First-principles data

compound, symmetry, system, theory, remark, result
Ag₂HgGeSe₂S₂, C2, -, HSE06, -, hole Fermi surface complexity factor (HSE06) 0.9; HSE06 hole effective mass along the lightest direction 0.81 m_0; HSE06 hole effective mass along the heaviest direction 1.19 m_0; minimum vertical separation between the two highest valence bands near the VBM (HSE06) 0.07 eV; assured hole Fermi surface complexity factor (HSE06) 0.8; assured hole DOS mass m_dh calculated with the HSE06 hybrid functional 0.82 m_0
HfTi₂N, Cmmm, (041) surface plane, r²SCAN, -, E_surf 2.36 J m⁻²
CaSc4Au5, P4/mmm, -, r²SCAN, -, net magnetic moment μ 0.00 μ_B/atom
B19 WIr, Pmma, -, GGA-PBEsol, -, net magnetic moment μ 0.00 μ_B/atom
VMo2O6, P42/mnm, neutral V vacancy, r²SCAN+U, -, change in net spin moment caused by a single vacancy -5 μ_B
NiO, Fm-3m, "neutral Ni vacancy, Ni-rich", r²SCAN+U, -, ΔE_f 3.74 eV
Fe3Co7, C2/m, (010) surface, r²SCAN, "on (010), with the saddle 0.03 eV below the gas", H₂ dissociation barrier starting from the gas-phase molecule at the r2SCAN level 0 eV
Ba₂₄Sr₁₁LuO₃₆, Pmmm, -, r²SCAN0, -, crystallographic density D_x 5.95 g/cm3; decomposition energy ΔE_d (compound minus competing phases) 36 meV per atom
Hf₆N, P3̄1c, (0001) surface plane, r²SCAN, -, work function Φ 4.46 eV
LiEr₃Ir₂, P3̄m1, -, r²SCAN, 4f moments left out, net magnetic moment μ 0.00 μ_B/atom
ordered MgSn₀.₉₃₇₅Ge₀.₀₆₂₅P₂, I4̄, -, r²SCANh, -, formation enthalpy -0.42 eV atom⁻¹
FeSn2, I4/mcm, (101) surface, RPBE, -, "OH adsorption energy using the revised PBE functional of Hammer, Hansen and Nørskov 0.13 eV; OOH adsorption energy using the revised PBE functional of Hammer, Hansen and Nørskov 3.41 eV; RPBE adsorption energy difference (OH minus OOH) -3.282 eV"
Nb₃WSe₈, Cm, compare: mixture, LDA, -, LDA equilibrium volume 20.14 Å³ per atom; E_f (LDA) -0.820 eV atom⁻¹; highest LDA on-site magnetic moment 0.00 μ_B
AlAsO₃, R3̄, -, G0W0 with spin-orbit coupling, -, computed bandgap 6.46 eV
LaPdO₃, Pnma, -, r²SCANh, -, formation enthalpy -2.13 eV atom⁻¹
Ag₈PbCd₃Zn₁₂Ga₈S₃₂, P1, -, r²SCANh, -, net magnetic moment μ 0.00 μ_B/atom
TlGa₃₁O₄₈, P1, -, r²SCANh, -, computed bandgap 3.69 eV
Cd₃Te₂S, Cc, -, r²SCAN+rVV10, -, formation enthalpy -0.59 eV atom⁻¹
MgTiGa₂, P4/mmm, -, r²SCAN, -, crystallographic density D_x 5.39 g/cm3; decomposition energy ΔE_d (compound minus competing phases) 22 meV per atom; E_coh 3.37 eV atom⁻¹; Fermi-level density of states 0.28 per eV per atom
alpha-NaAlO₂, -, -, r²SCAN, -, shear modulus μ 107 GPa; Young's modulus E 260 GPa
TeSO₄, Cc, substitutional Y impurity at the Te site, "r²SCAN, against HSE06's band edges", -, acceptor energy level E_A measured from the top of the valence band 1.06 eV; distance of the deepest charge transition level from the closer band edge 1.06 eV
ZnSnO₂, C2/m, -, r²SCAN, -, formation enthalpy -1.39 eV atom⁻¹
TmP₅, P2₁/m, -, r²SCAN+rVV10, -, shear modulus μ 51 GPa; Young's modulus E 125 GPa
hausmannite (Mn₃O₄), -, -, "r²SCAN+U (on a learned potential's structures, which DFT didn't relax again where its forces were small, with any size correction from that potential's own relaxations)", -, hydrogen interstitial migration energy for three-dimensional diffusion 0.561 eV
Mg₂Zn₇, R3̄m, -, r²SCAN, -, crystallographic density D_x 5.87 g/cm3; decomposition energy ΔE_d (compound minus competing phases) 32 meV per atom; E_coh 1.61 eV atom⁻¹; Fermi-level density of states 0.25 per eV per atom
TiVO₄, C222₁, (111) surface plane, r²SCAN, may be polar, E_surf 0.71 J m⁻²
AgMg2GaTe4, I-42m, interstitial Li, "r²SCAN+rVV10, against HSE06's band edges", -, donor energy level below the bottom of the conduction band 0.44 eV; acceptor energy level E_A measured from the top of the valence band 1.74 eV; distance of the deepest charge transition level from the closer band edge 0.44 eV
Ba₃Nb₂O₇, I4/mmm, -, r²SCAN, -, formation enthalpy -3.07 eV atom⁻¹
ScPd₆Si₄, P6̄m2, -, LDA, -, volume 14.4 Å³ per atom
UFeAl2, Cmcm, -, r²SCAN, -, volume 17.0 Å³ per atom
Nb₄InC₂As, P6̄m2, -, r²SCAN, -, shear modulus μ 104 GPa; Young's modulus E 261 GPa
HgCd₂Te₃, Cc, -, r²SCAN, -, volume 35.3 Å³ per atom